Calculated properties

DFT (LDA) predicts that a 2D sheet of I2La2Pb (space group No. 164) (number of layers: 3) has an ionization potential of 4.68 eV.
BEEF-vdW predicts that the (010) surface of RhNbO4 (space group P2/c) (17.1 Å film) has an ionization potential of 6.78 eV.